Calculated properties

| Crystal | Case | Theory | Remark | Distance from the P atom to its nearest neighbour, O (charge +2) [Å] | Displacement of the P atom from the lattice site (charge +2) [Å] | Distance from the P atom to its nearest neighbour, O (charge +1) [Å] | Displacement of the P atom from the lattice site (charge +1) [Å] | Distance from the P atom to its nearest neighbour, O (charge 0) [Å] | Displacement of the P atom from the lattice site (charge 0) [Å] |
|---|---|---|---|---|---|---|---|---|---|
| B-Ta2O5 | P replacing Ta | DD-RSH-CAM | this charge state isn't settled | 1.50 | 0.68 | 1.49 | 1.67 | 1.48 | 1.64 |